Computed values

crystal & space group & system & method & result \\
\hline
ScHf2N3 & P-3m1 & - & PBEsol & C33 464.2 GPa; C44 196.0 GPa; Poisson's ratio νH in the Hill approximation 0.218; longitudinal wave velocity of the polycrystalline aggregate 6.753 km s⁻¹; transverse wave speed cT in a polycrystalline solid 4.056 km s⁻¹; θD from the mean sound velocity 595.2 K \\
Ni5AuIn2 & I4/mmm & - & PBEsol & C33 203.1 GPa; C44 104.8 GPa; highest spin moment of any atom 0.140 μ_B; Poisson's ratio νH in the Hill approximation 0.334; longitudinal wave velocity of the polycrystalline aggregate 4.827 km s⁻¹; transverse wave speed cT in a polycrystalline solid 2.412 km s⁻¹ \\
As2SeTe2 & R-3m & on the lattice of Sc2SeTe2 & optB88-vdW & C33 32.46 GPa; C44 12.71 GPa; Poisson's ratio νH in the Hill approximation 0.252 \\
CsCdCl2Br & P4/mmm & - & HSE06 & C33 52.17 GPa; C44 11.59 GPa; Poisson's ratio νH in the Hill approximation 0.296; longitudinal wave velocity of the polycrystalline aggregate 3.438 km s⁻¹; transverse wave speed cT in a polycrystalline solid 1.851 km s⁻¹; θD from the mean sound velocity 195.4 K \\